Relaxed structures from a DFT study of Fe on Si's site at the Si core of the Lomer edge dislocation in SiC (F-43m)

They can include metastable forms and reference structures, such as a clean host or a free molecule. Learned potentials proposed many of the starting structures, and made any amorphous part.

The defect in the dipole's cell (C280FeSi279, net moment 4 μB), relaxed in r2SCAN:
560
Lattice="15.3561 -15.482 -1.5404 15.3562 15.482 1.5401 0 0 12.3218" pbc="T T T"
Si 15.306 -13.825 0
C 13.912 -12.654 0.001
C 16.962 -12.729 0.001
Si 18.834 -9.452 0.001
Si 15.747 -9.4 0
Si 12.736 -9.318 0
Si 9.728 -9.205 0
C 20.436 -8.364 -0.002
C 14.277 -8.265 0
C 17.317 -8.313 -0.003
C 8.188 -8.192 0
C 11.269 -8.205 0
Si 6.647 -5.156 0
Si 9.723 -5.155 -0.001
Si 12.732 -5.067 -0.001
Si 15.732 -4.99 -0.001
Si 18.822 -4.953 0
Si 21.966 -4.885 0
Si 25.12 -4.884 0
C 8.184 -4.168 -0.002
C 5.175 -4.055 0
C 11.194 -4.051 -0.001
C 14.164 -3.905 0
C 17.216 -3.863 0
C 20.34 -3.795 0
C 26.745 -3.794 0
C 23.542 -3.697 0
Si 7.02 -1.014 -0.015
Si 9.333 -1.016 -0.005
Si 4.149 -0.687 0.011
Si 12.198 -0.669 -0.001
Si 1.107 -0.592 0.003
Si 15.252 -0.582 0
Si 18.357 -0.517 0
Si 28.723 -0.52 0
Si 21.55 -0.366 0
Si 25.532 -0.367 0
C 5.808 0.354 0.061
C 15.062 -14.909 1.541
Si 14.07 -11.565 1.541
Si 17.119 -11.635 1.541
C 18.758 -10.564 1.541
C 15.662 -10.491 1.541
C 12.675 -10.373 1.541
Si 8.187 -7.179 1.54
Si 11.271 -7.183 1.54
Si 14.286 -7.195 1.54
Si 17.326 -7.197 1.539
Si 20.437 -7.211 1.539
Si 23.544 -7.213 1.54
C 6.641 -6.172 1.54
C 9.733 -6.171 1.539
C 12.776 -6.115 1.539
C 15.789 -6.085 1.539
C 18.869 -6.081 1.539
C 21.989 -6.041 1.54
Si 8.185 -3.162 1.534
Si 5.245 -3.011 1.539
Si 11.121 -3.007 1.538
Si 14.041 -2.82 1.54
Si 17.097 -2.76 1.54
Si 20.256 -2.67 1.54
Si 26.826 -2.67 1.541
Si 23.541 -2.541 1.54
C 6.765 -2.034 1.537
C 9.599 -2.034 1.534
C 3.912 -1.768 1.548
C 12.446 -1.754 1.539
C 15.467 -1.671 1.54
C 18.561 -1.614 1.54
C 28.521 -1.615 1.541
C 21.771 -1.483 1.54
C 25.312 -1.483 1.541
Si 6.222 1.43 1.548
Si 10.148 1.438 1.54
Si 3.035 1.589 1.542
Si 13.333 1.599 1.54
Si 16.421 1.662 1.54
Si 19.441 1.757 1.54
Si 27.644 1.756 1.54
Si 22.255 2.085 1.54
Si 24.831 2.085 1.54
C 8.204 2.406 1.539
C 11.604 2.658 1.541
C 14.769 2.758 1.54
C 17.819 2.83 1.54
C 20.702 3.048 1.54
C 26.385 3.048 1.54
C 23.543 3.322 1.54
Si 6.63 5.932 1.538
Si 9.766 5.949 1.543
Si 12.91 6.042 1.542
Si 15.988 6.086 1.541
Si 18.996 6.164 1.54
Si 22.003 6.277 1.54
C 8.191 7.105 1.54
C 11.307 7.134 1.544
C 14.422 7.179 1.541
C 17.458 7.219 1.541
C 20.462 7.277 1.54
Si 18.994 10.412 1.541
Si 12.909 10.532 1.541
Si 15.996 10.492 1.541
C 14.512 11.619 1.541
C 17.561 11.574 1.541
C 4.77 2.65 1.553
Si 15.309 -13.823 3.081
C 13.913 -12.653 3.081
C 16.965 -12.727 3.081
Si 15.745 -9.398 3.081
Si 18.826 -9.445 3.081
Si 12.735 -9.318 3.081
Si 9.728 -9.205 3.081
C 20.433 -8.359 3.081
C 14.275 -8.264 3.081
C 17.313 -8.307 3.081
C 8.188 -8.191 3.081
C 11.269 -8.204 3.081
Si 6.649 -5.156 3.079
Si 9.724 -5.154 3.078
Si 12.733 -5.067 3.08
Si 15.733 -4.991 3.081
Si 18.822 -4.953 3.081
Si 21.966 -4.885 3.081
Si 25.119 -4.883 3.081
C 8.185 -4.166 3.077
C 5.178 -4.054 3.08
C 11.195 -4.051 3.078
C 14.166 -3.906 3.08
C 17.217 -3.864 3.081
C 20.34 -3.795 3.081
C 26.745 -3.794 3.081
C 23.542 -3.697 3.081
Si 7.037 -1.032 3.083
Si 9.338 -1.031 3.081
Si 4.172 -0.681 3.082
Si 12.201 -0.675 3.081
Si 1.119 -0.587 3.081
Si 15.253 -0.583 3.081
Si 18.357 -0.517 3.081
Si 28.727 -0.518 3.081
Si 21.55 -0.366 3.081
Si 25.534 -0.367 3.081
C 5.892 0.378 3.092
C 10.484 0.379 3.081
C 2.793 0.511 3.082
C 13.581 0.516 3.081
C 16.668 0.575 3.081
C 19.763 0.672 3.081
C 27.323 0.671 3.081
C 22.725 1.067 3.081
C 24.361 1.067 3.081
Si 8.194 3.573 3.078
Si 4.906 3.76 3.086
Si 11.473 3.762 3.08
Si 14.612 3.851 3.081
Si 17.66 3.918 3.081
Si 20.61 4.1 3.081
Si 26.477 4.1 3.081
Si 23.544 4.288 3.081
C 6.598 4.776 3.08
C 9.784 4.783 3.081
C 12.976 4.922 3.081
C 16.071 4.994 3.081
C 19.056 5.109 3.081
C 22.014 5.271 3.081
C 25.073 5.271 3.081
Si 11.299 8.278 3.082
Si 14.407 8.289 3.081
Si 17.445 8.287 3.081
Si 20.46 8.298 3.08
C 9.742 9.443 3.081
C 12.865 9.407 3.082
C 15.943 9.4 3.081
C 18.954 9.366 3.081
Si 14.628 12.72 3.082
Si 17.68 12.654 3.084
C 16.256 13.806 3.083
C 15.062 -14.909 4.621
Si 14.07 -11.565 4.621
Si 17.119 -11.635 4.621
C 18.758 -10.564 4.62
C 15.662 -10.491 4.621
C 12.676 -10.373 4.621
Si 8.188 -7.178 4.621
Si 11.27 -7.182 4.621
Si 14.285 -7.195 4.621
Si 17.326 -7.197 4.622
Si 20.437 -7.211 4.622
Si 23.544 -7.213 4.621
C 6.642 -6.17 4.621
C 9.732 -6.168 4.621
C 12.776 -6.114 4.621
C 15.789 -6.085 4.622
C 18.869 -6.081 4.622
C 21.989 -6.041 4.621
Si 8.187 -3.168 4.621
Si 5.249 -3.014 4.621
Si 11.124 -3.011 4.621
Si 14.043 -2.821 4.621
Si 17.098 -2.761 4.621
Si 20.257 -2.67 4.621
Si 26.828 -2.67 4.621
Si 23.542 -2.541 4.621
C 6.77 -2.045 4.62
C 9.603 -2.042 4.621
C 3.925 -1.76 4.621
C 12.448 -1.757 4.621
C 15.467 -1.671 4.621
C 18.561 -1.614 4.621
C 28.524 -1.614 4.621
C 21.771 -1.483 4.621
C 25.313 -1.483 4.621
Si 6.235 1.438 4.621
Si 10.147 1.436 4.621
Si 3.044 1.595 4.621
Si 13.332 1.598 4.621
Si 16.421 1.662 4.621
Si 19.44 1.758 4.621
Si 27.646 1.757 4.621
Si 22.255 2.085 4.621
Si 24.832 2.085 4.621
C 8.19 2.409 4.621
C 4.777 2.654 4.621
C 11.601 2.657 4.621
C 14.767 2.758 4.621
C 17.818 2.83 4.621
C 20.702 3.048 4.621
C 26.385 3.048 4.621
C 23.544 3.322 4.621
Si 6.625 5.94 4.621
Si 9.757 5.943 4.621
Si 12.906 6.039 4.621
Si 15.986 6.086 4.621
Si 18.996 6.164 4.621
Si 22.003 6.277 4.621
C 8.189 7.106 4.621
C 11.302 7.129 4.621
C 14.42 7.178 4.621
C 17.457 7.219 4.621
C 20.462 7.277 4.621
Si 18.996 10.412 4.62
Si 12.91 10.533 4.621
Si 15.997 10.491 4.622
C 14.513 11.62 4.622
C 17.562 11.572 4.623
C 5.893 0.378 6.149
Si 15.306 -13.825 6.161
C 13.912 -12.653 6.161
C 16.962 -12.729 6.16
Si 18.834 -9.452 6.161
Si 15.746 -9.4 6.162
Si 12.736 -9.318 6.161
Si 9.728 -9.205 6.161
C 20.437 -8.364 6.164
C 14.276 -8.265 6.162
C 17.317 -8.313 6.165
C 8.188 -8.191 6.161
C 11.269 -8.204 6.161
Si 6.649 -5.156 6.162
Si 9.724 -5.154 6.163
Si 12.733 -5.067 6.162
Si 15.732 -4.99 6.162
Si 18.822 -4.953 6.162
Si 21.966 -4.885 6.162
Si 25.12 -4.884 6.161
C 8.185 -4.167 6.164
C 5.178 -4.055 6.162
C 11.195 -4.051 6.163
C 14.165 -3.906 6.162
C 17.217 -3.863 6.162
C 20.34 -3.795 6.161
C 26.745 -3.794 6.161
C 23.542 -3.697 6.161
Si 7.037 -1.032 6.158
Si 9.338 -1.031 6.161
Si 4.172 -0.681 6.16
Si 12.201 -0.675 6.161
Si 1.119 -0.587 6.161
Si 15.253 -0.583 6.161
Si 18.357 -0.517 6.161
Si 28.727 -0.519 6.161
Si 21.551 -0.366 6.161
Si 25.534 -0.367 6.161
C 10.484 0.379 6.161
C 2.793 0.511 6.16
C 13.581 0.516 6.161
C 16.668 0.575 6.161
C 19.763 0.672 6.161
C 27.323 0.671 6.161
C 22.725 1.067 6.161
C 24.361 1.067 6.161
Si 8.194 3.573 6.164
Si 4.906 3.76 6.156
Si 11.473 3.762 6.161
Si 14.612 3.851 6.161
Si 17.66 3.918 6.161
Si 20.61 4.101 6.161
Si 26.477 4.1 6.161
Si 23.544 4.288 6.161
C 6.598 4.776 6.162
C 9.784 4.783 6.161
C 12.976 4.922 6.161
C 16.071 4.994 6.161
C 19.056 5.109 6.161
C 22.014 5.271 6.161
C 25.073 5.271 6.161
Si 11.299 8.278 6.16
Si 14.407 8.289 6.161
Si 17.446 8.287 6.161
Si 20.461 8.299 6.161
C 9.742 9.443 6.161
C 12.865 9.407 6.16
C 15.943 9.398 6.161
C 18.955 9.366 6.161
Si 14.631 12.721 6.161
Si 17.686 12.657 6.161
C 16.263 13.809 6.161
C 15.053 -14.912 7.701
Si 14.07 -11.566 7.701
Si 17.119 -11.643 7.703
C 18.767 -10.582 7.709
C 15.665 -10.493 7.702
C 12.676 -10.373 7.701
Si 8.187 -7.179 7.702
Si 11.271 -7.183 7.702
Si 14.286 -7.195 7.702
Si 17.327 -7.198 7.703
Si 20.438 -7.212 7.703
Si 23.546 -7.214 7.702
C 6.641 -6.172 7.702
C 9.733 -6.171 7.702
C 12.777 -6.115 7.702
C 15.79 -6.085 7.702
C 18.869 -6.081 7.702
C 21.989 -6.042 7.702
Si 8.185 -3.162 7.707
Si 5.245 -3.011 7.703
Si 11.121 -3.007 7.704
Si 14.041 -2.819 7.702
Si 17.097 -2.76 7.702
Si 20.257 -2.669 7.701
Si 26.827 -2.67 7.701
Si 23.542 -2.541 7.701
C 6.766 -2.036 7.703
C 9.599 -2.035 7.707
C 3.912 -1.768 7.694
C 12.446 -1.754 7.702
C 15.467 -1.671 7.702
C 18.561 -1.614 7.701
C 28.522 -1.615 7.701
C 21.771 -1.483 7.701
C 25.312 -1.483 7.701
Si 6.221 1.429 7.694
Si 10.148 1.438 7.702
Si 3.036 1.589 7.701
Si 13.333 1.599 7.702
Si 16.421 1.662 7.701
Si 19.441 1.757 7.701
Si 27.644 1.756 7.701
Si 22.255 2.085 7.701
Si 24.831 2.085 7.701
C 8.204 2.406 7.703
C 4.771 2.65 7.69
C 11.604 2.658 7.701
C 14.769 2.758 7.701
C 17.819 2.83 7.701
C 20.702 3.048 7.701
C 26.385 3.048 7.701
C 23.544 3.322 7.701
Si 6.63 5.932 7.705
Si 9.766 5.949 7.699
Si 12.91 6.041 7.7
Si 15.988 6.086 7.701
Si 18.997 6.164 7.701
Si 22.004 6.277 7.701
C 8.191 7.104 7.702
C 11.307 7.133 7.698
C 14.422 7.179 7.7
C 17.458 7.219 7.701
C 20.463 7.278 7.701
Si 18.996 10.412 7.701
Si 12.909 10.532 7.701
Si 15.997 10.491 7.7
C 14.513 11.619 7.701
C 17.562 11.572 7.699
Si 15.298 -13.829 9.242
C 13.908 -12.654 9.242
C 16.951 -12.735 9.242
Si 18.835 -9.454 9.242
Si 15.748 -9.4 9.242
Si 12.736 -9.318 9.242
Si 9.728 -9.205 9.242
C 20.437 -8.365 9.242
C 14.277 -8.266 9.242
C 17.318 -8.314 9.242
C 8.188 -8.192 9.242
C 11.27 -8.205 9.242
Si 6.647 -5.156 9.242
Si 9.723 -5.155 9.242
Si 12.732 -5.067 9.242
Si 15.732 -4.99 9.242
Si 18.822 -4.952 9.242
Si 21.966 -4.885 9.242
Si 25.12 -4.884 9.241
C 8.184 -4.169 9.243
C 5.175 -4.055 9.242
C 11.194 -4.051 9.243
C 14.164 -3.905 9.242
C 17.216 -3.863 9.242
C 20.34 -3.795 9.242
C 26.745 -3.794 9.241
C 23.542 -3.697 9.241
Si 9.333 -1.017 9.246
Si 4.151 -0.686 9.231
Si 12.198 -0.669 9.242
Si 1.108 -0.592 9.24
Si 15.252 -0.582 9.242
Si 18.357 -0.517 9.241
Si 28.723 -0.52 9.241
Si 21.55 -0.366 9.241
Si 25.532 -0.367 9.241
C 5.809 0.354 9.181
C 10.485 0.389 9.246
C 2.769 0.502 9.237
C 13.583 0.517 9.242
C 16.669 0.575 9.242
C 19.763 0.672 9.242
C 27.319 0.671 9.241
C 22.724 1.068 9.241
C 24.36 1.067 9.241
Si 4.928 3.733 9.227
Si 11.487 3.766 9.242
Si 14.618 3.852 9.242
Si 17.663 3.918 9.242
Si 20.611 4.101 9.241
Si 26.477 4.1 9.241
Si 23.544 4.288 9.241
C 6.612 4.759 9.248
C 9.805 4.799 9.232
C 12.985 4.926 9.24
C 16.074 4.995 9.241
C 19.058 5.11 9.241
C 22.015 5.271 9.241
C 25.074 5.271 9.241
Si 11.3 8.278 9.241
Si 14.408 8.289 9.241
Si 17.446 8.287 9.241
Si 20.46 8.298 9.242
C 9.743 9.442 9.242
C 12.866 9.407 9.241
C 15.944 9.4 9.241
C 18.954 9.366 9.241
Si 14.628 12.72 9.241
Si 17.68 12.654 9.238
C 16.256 13.806 9.24
Si 7.02 -1.015 9.254
Si 8.241 3.567 9.251
C 15.053 -14.912 10.783
Si 14.07 -11.566 10.782
Si 17.119 -11.643 10.781
C 18.766 -10.582 10.775
C 15.664 -10.493 10.781
C 12.676 -10.374 10.782
Si 8.187 -7.179 10.782
Si 11.271 -7.183 10.782
Si 14.286 -7.195 10.782
Si 17.327 -7.198 10.781
Si 20.438 -7.212 10.781
Si 23.546 -7.214 10.781
C 6.64 -6.172 10.782
C 9.733 -6.171 10.782
C 12.777 -6.116 10.782
C 15.789 -6.085 10.781
C 18.869 -6.081 10.781
C 21.989 -6.042 10.781
Si 8.181 -3.163 10.781
Si 5.241 -3.012 10.782
Si 11.119 -3.006 10.782
Si 14.039 -2.819 10.782
Si 17.097 -2.76 10.782
Si 20.256 -2.669 10.782
Si 26.826 -2.67 10.782
Si 23.541 -2.541 10.782
C 6.76 -2.041 10.781
C 9.594 -2.034 10.782
C 3.914 -1.761 10.782
C 12.444 -1.754 10.782
C 15.466 -1.67 10.782
C 18.56 -1.613 10.782
C 28.52 -1.615 10.782
C 21.771 -1.483 10.782
C 25.312 -1.483 10.782
Fe 6.336 1.447 10.782
Si 10.159 1.477 10.782
Si 3.012 1.564 10.782
Si 13.339 1.605 10.782
Si 16.424 1.663 10.782
Si 19.442 1.758 10.782
Si 27.642 1.756 10.782
Si 22.255 2.085 10.782
Si 24.831 2.085 10.782
C 8.37 2.447 10.782
C 4.706 2.612 10.784
C 11.634 2.662 10.782
C 14.777 2.758 10.782
C 17.822 2.83 10.782
C 20.703 3.049 10.782
C 26.384 3.049 10.782
C 23.543 3.322 10.782
Si 6.63 5.93 10.782
Si 9.768 5.946 10.782
Si 12.912 6.041 10.782
Si 15.989 6.086 10.782
Si 18.997 6.164 10.782
Si 22.003 6.277 10.782
C 8.192 7.103 10.782
C 11.308 7.132 10.782
C 14.423 7.179 10.782
C 17.458 7.22 10.782
C 20.463 7.277 10.782
Si 18.994 10.412 10.781
Si 12.909 10.532 10.782
Si 15.997 10.491 10.782
C 14.512 11.619 10.781
C 17.561 11.574 10.781
C 10.485 0.389 12.318
C 2.768 0.502 12.327
C 13.583 0.517 12.321
C 16.669 0.575 12.322
C 19.763 0.671 12.322
C 27.319 0.671 12.322
C 22.724 1.068 12.322
C 24.36 1.067 12.322
Si 8.241 3.567 12.312
Si 4.927 3.734 12.338
Si 11.487 3.766 12.322
Si 14.618 3.852 12.322
Si 17.663 3.918 12.322
Si 20.611 4.1 12.322
Si 26.477 4.1 12.322
Si 23.544 4.288 12.322
C 6.612 4.759 12.316
C 9.805 4.799 12.332
C 12.985 4.926 12.324
C 16.074 4.995 12.322
C 19.057 5.109 12.322
C 22.015 5.271 12.322
C 25.074 5.271 12.322
Si 11.3 8.278 12.323
Si 14.408 8.289 12.322
Si 17.445 8.287 12.322
Si 20.459 8.298 12.322
C 9.743 9.443 12.322
C 12.865 9.407 12.323
C 15.943 9.4 12.322
C 18.954 9.366 12.322
Si 14.627 12.719 12.322
Si 17.681 12.657 12.322
C 16.254 13.806 12.322
